formula; functional; closest S separation at the energetically most favourable adsorption site [Å]; Δz from the clean surface's topmost atom, at the most stable binding site [Å]; atoms-in-molecules (AIM) charge at the lowest-energy site [e]; absolute value of the Hirshfeld-projected spin moment on the adatom, most stable site [μ_B]
isolated V atom on a single MoS2 layer; r2SCAN+rVV10; 2.29; 1.32; 1.05; 3.13